Simulation summary

Q: What does r2SCAN ΔSCF on r2SCAN+rVV10 geometries give for a Ga atom (bonded to 3 I) of gaseous gallium triiodide (GaI3) (isolated molecule) (remark: its lab check passed, but lacked some of these elements)?
A: The chemical shift of the Ga 2p3/2 binding energy referenced to Ga bonded to 3 C in trimethylgallium (TMG) vapor is 2.01 eV, the initial-state part of the Ga 2p3/2 shift (relative to Ga bonded to 3 C in gaseous GaMe3) is 2.67 eV and the final-state (screening) part of the Ga 2p3/2 shift (relative to Ga bonded to 3 C in gaseous GaMe3) is -0.66 eV.

Task: estimate the ωB97M-V//ωB97X-D3(BJ) result for the gas-phase dissociation GeMe2(iPr)⁻ → GeMe2 + iPr⁻ (remark: not checked against measurements; a structure keeps a stray imaginary mode).
Answer: fragmentation energy at 0 K 3.32 eV

Task: estimate the r2SCAN with semicore states result for an O atom (bonded to 1 In, 1 Ga and 2 Zn at 1.82 to 2.33 Å) in a-InGaZnO (In:Ga:Zn = 2:1:2) (defect-free, quenched sample 4) (remark: such values missed their lab check; a learned potential made the glass).
Answer: nuclear quadrupole coupling constant C_Q of ¹⁷O 3.53 MHz

Task: estimate the r²SCAN result for Ca2AgSi3 in Fmmm (r2SCAN structure, axes a < b < c).
Answer: (ρ₀λ)_a, constant mean free path 46.7 ×10⁻¹⁶ Ω m², ρ₀λ product along b (constant mean free path approximation) 103 ×10⁻¹⁶ Ω m², resistivity–mean free path product for transport along c, constant-λ approximation 72.4 ×10⁻¹⁶ Ω m² and resistivity scaling figure of merit ρλ (constant-λ approximation, from orientation-averaged σ) 66.8 ×10⁻¹⁶ Ω m²

Q: What does CCSD(T)//ωB97X-D3(BJ) give for the TiHF⁻ + H dissociation channel of electron attachment to an isolated TiH₂F molecule (remark: not checked against measurements; a ground state's spin is unsure)?
A: The thermochemical threshold E_th(0 K) is 2.04 eV.

Task: estimate the scalar-relativistic ωB97M-V result for an isolated system of one neutral neon atom and one neutral potassium atom (lowest electronic state found, relative to the separate atoms) (remark: not checked against measurements).
Answer: V(r = 0.125 Å) 9673.9 eV, V(r = 0.15 Å) 7107.7 eV, V(r = 0.2 Å) 4149.0 eV, V(r = 0.25 Å) 2603.7 eV, V(r = 0.3 Å) 1740.9 eV and V(r = 0.35 Å) 1232.2 eV

Task: estimate the scalar-relativistic MP2 result for an isolated pair of neutral Ti and Cu atoms (lowest electronic state found, relative to the separate atoms) (remark: not checked against measurements).
Answer: V(r = 0.5 Å) 1116.2 eV, V(r = 0.6 Å) 576.8 eV, V(r = 0.7 Å) 321.0 eV, V(r = 0.8 Å) 190.4 eV, V(r = 0.9 Å) 116.9 eV and V(r = 1 Å) 71.93 eV

Q: What does HSE06 ΔSCF on r2SCAN geometries give for Li in an interstitial position in monoclinic HfO₂ in No. 14 (charge +1, atom: Li with 5 O at 1.81 to 2.17 Å and 3 Hf at 2.42 to 2.83 Å, part of the defect) (remark: such values missed their lab check, which had only other elements)?
A: The Li 1s binding energy minus that of lithium substituting for hafnium in charge state -3 is 1.19 eV.